DFT results

With DFT-r2SCAN, we obtain for orthorhombic Cu2GeSe3 (Imm2, #44) (remark: doubtful: it includes the strain energy of another functional's geometry) a total-energy difference E − E(ordered Cc) of -0.184 meV atom⁻¹. Calculations on orthorhombic Cd3Au2Ni3 (Pmmm, #47) (shear strain of +1.12% between the [100] and [001] directions) with DFT-r2SCAN yield an electronic DOS in a window of about ±0.2 eV centered on the Fermi energy of 0.389 states/eV per atom. With DFT-PBEsol, we obtain for orthorhombic InSbS4 (Cmmm, #65) a D_calc of 4.315 g/cc, an average nearest-neighbor distance ⟨d_NN⟩ of 2.532 Å, a lattice parameter a of 8.344 Å, a unit cell dimension b of 8.764 Å, a unit cell dimension c of 3.840 Å and a mean distance d_avg of the 3 nearest atoms from the S site of 2.564 Å. Calculations on trigonal V2CrTa2N5 (P3m1, #156) (under uniaxial strain of -0.5% in the [0001] direction) with DFT-PBEsol yield an electronic DOS in a window of about ±0.2 eV centered on the Fermi energy of 0.238 states/eV per atom, a strain energy per atom of 0.653 meV atom⁻¹ and a uniaxial stress σ (positive in tension) of -4.234 GPa. With DFT-PBEsol, we obtain for marcasite FeS2 (Pnnm) an electron effective mass m* of 1.43 m0. With DFT-PBEsol, we obtain for DyFeCo4 (P-6m2) (+0.5% biaxial strain in the (0001) plane) a lattice parameter a of 4.847 Å, a unit cell dimension c of 3.898 Å, a D_calc of 9.508 g/cc, an average nearest-neighbor distance ⟨d_NN⟩ of 2.463 Å, a shortest Co–neighbor distance in the first coordination shell of 2.394 Å and a longest Co bond length in the first coordination shell of 2.440 Å. With DFT-PBEsol, we obtain for Cu3Al5 (Pm) (+2% uniaxial strain along [100], other dimensions held) an electronic DOS in a window of about ±0.2 eV centered on the Fermi energy of 0.316 states/eV per atom. Calculations on tetragonal Cd2SeTe (P4/mmm, #123) with DFT-PBEsol (remark: without LO-TO splitting) yield a top zone-centre optical mode of 143 cm⁻¹. Calculations on rhombohedral SnMn2CoO6 (R3, #146) with DFT-PBE yield an electronic DOS in a window of about ±0.2 eV centered on the Fermi energy of 0.420 states/eV per atom, a spin polarization ratio near the Fermi energy of 99.99 % and a maximum site-projected spin moment of 3.963 μ_B. Calculations on trigonal Al3Pt2 (P-3m1, #164) (under 16 GPa pressure) with DFT (LDA) yield an electronic DOS in a window of about ±0.2 eV centered on the Fermi energy of 0.165 states/eV per atom. With DFT-PBE, we obtain for orthorhombic NiZrGe2 (Pmn2_1, #31) an electronic DOS in a window of about ±0.2 eV centered on the Fermi energy of 0.435 states/eV per atom. Calculations on tetragonal ZrHfO4 (P4/mmm, #123) with DFT-r2SCAN yield a calculated lowest direct bandgap of 3.902 eV.